{"formula": "monoclinic ZrO2", "sg": "P21/c", "case": "Ir on Zr's site, charge +2, spin 3/2, about C1 symmetry, nucleus: Zr with 7 O at 2.03 to 2.42 Å, 3.4 Å from the atom with the most spin", "xc": "PBEsol on HSE06 geometries", "remark": "hardly checked against measurements for such a metal; the isotropic part is numerically unsure by about 3 MHz; the isotropic part lacks core polarization", "⁹¹Zr isotropic hyperfine coupling constant [MHz]": -4.86}